DFT results

harmonic transition-state theory on optB88-vdW//rev-vdW-DF2 run on the reaction Al(C2H5)3* → Al(C2H5)2* + C2H5* on Al-terminated RuAl(100) precovered with 1.9 PF3 per nm², 1.07 nm² cell (remark: the same calculation in rev-vdW-DF2 missed its lab check on clean surfaces' barriers; an adsorbed state may be short-lived; no saddle, and the path may rise further; may be too fast, as any rise to the separated fragments isn't counted) finished: log10 of the forward rate constant in s⁻¹ at 200 °C = 7.1, log10 of the forward rate constant in s⁻¹ at 300 °C = 8.0, log10 of the forward rate constant in s⁻¹ at 400 °C = 8.6
DFT (r2SCAN) run on O_i near the SiO₂/4H-SiC(112̄0) interface, 1.7 Å into the 4H-SiC from interface 2, bonded to 3 Si at charge +2, bonded to 1 C + 1 Si at charge -2 (remark: one site in one model; includes a wider rearrangement of the stack; the defect moves or rebonds away from this site; not converged with the cell's size; the same calculation in HSE06 missed its lab check) finished: +2/0 trap level above the valence band edge of 4H-SiC = 0.58 eV
r2SCAN on HSE06 geometries run on α-aluminum oxide, Os substituting for Al, q = +3, S = 1, approximate C1 symmetry finished: net unpaired spin on all aluminum atoms combined = 0.05 electrons, net unpaired spin on all oxygen atoms combined = 0.69 electrons, net unpaired spin on all osmium atoms combined = 1.26 electrons
RPBE on rescaled r2SCAN geometries run on diniobium nitride (P3̄1m), F bound to the N vacancy, lowest-energy N site (remark: not checked against measurements) finished: log10 of the vacancy concentration per host atom required to trap 50% of the F at 100 °C = -14.3, log10 of the vacancy concentration per host atom required to trap 50% of the F at 400 °C = -8.3, log10 of the vacancy concentration per host atom required to trap 50% of the F at 800 °C = -5.4